First-principles data

With r2SCAN+rVV10//rev-vdW-DF2, we obtain for the reaction Al(Me-amd)(CH3)2* → Al(CH3)2* + Me-amd* on Ru(10-11) (Me-amd: N,N'-dimethylacetamidinate) (remark: this method puts whole depositions too far uphill) a reaction energy (each species adsorbed separately) of -0.21 eV. Calculations on the reaction Si-H + HF → Si-F + H2 of one molecule with one Si-H bond in amorphous SiN:H network in which H makes up 20% of the atoms (Si44N62H26 cell) (one typical 1.47 Å bond, first coordination shell of the target Si: 1 × H at 1.47 Å and 3 × N at 1.72, 1.75, 1.85 Å, leaving H 1-fold coordinated by Si) with rev-vdW-DF2 on r2SCAN+rVV10 geometries (remark: the same calculation in r2SCAN+rVV10 missed its lab check on reaction energies; the glass is a bond-switching model) yield a reaction energy (from the free gas and the empty glass, with the by-product removed to the gas, negative if favourable) of -1.26 eV. With optB88-vdW//rev-vdW-DF2, we obtain for Ir(cyclo-CCHCHCHCH)* → Ir* + cyclo-CCHCHCHCH* on Ir(111) (remark: this method puts whole depositions too far uphill) a reaction energy (each species adsorbed separately) of 0.57 eV. Calculations on the reaction O-[C3H9Si]* + Ti(NMe2)4 → O-Ti(NMe2)3* + [C3H9Si]NMe2 (Ti(NMe2)4 = tetrakis(dimethylamido)titanium) at a full inhibitor layer of (dimethylamino)trimethylsilane (bound by SiMe3(NMe2) + H* → SiC3H9* + C2H7N; 3.4 per nm²) on a-TiO2 with an OH site density of 4.1 sites/nm² (1.46 nm² supercell) with HSE06-D3(BJ)//r2SCAN+rVV10 (remark: not checked against measurements; one patch of a glass that a learned potential made) yield a reaction energy (from the separated reactants to the adsorbed products) of 0.40 eV. With rev-vdW-DF2//r2SCAN+rVV10, we obtain for the reaction [C2F3O2]* + MoO2Cl2 → Cl* + [C2F3O2]MoO2Cl* at a full inhibitor layer of CF3COOH (bound by CF3COOH + OH* → C2O2F3* + H2O; 3.6 per nm²), less one molecule per cell, on a-Al2O3 with an OH site density of 7.2 sites/nm² (1.11 nm² supercell) (remark: not checked against measurements; in the adsorbed product the ligand only bridges to the surface; one patch of a glass that a learned potential made; the slab has a lower form) a reaction energy (from the separated reactants to the adsorbed products) of 0.42 eV. With RPBE//r2SCAN+rVV10, we obtain for the reaction ZnEt* → Zn* + Et* (further dissociation; following ZnEt2 → ZnEt* + Et*; the grafted Zn is bonded to three Mo of the surface) on clean molybdenum (110) surface (1.12 nm² surface cell) (remark: not checked against measurements) a reaction energy of 0.08 eV and a reaction energy (to the product, at the best site found) of -0.08 eV. With rev-vdW-DF2, we obtain for the reaction WCp2* → W(cyclo[CCHCHCHCH])(Cp)* + H* on W(110) (remark: this method puts whole depositions too far uphill) a reaction energy (each species adsorbed separately) of -0.73 eV. With rev-vdW-DF2, we obtain for the surface reaction SiI2* → SiI* + I* on the Si-terminated MnP-type RhSi(011) surface (axes b < a < c) (remark: not checked against measurements) a reaction energy (each species adsorbed separately) of 0.03 eV.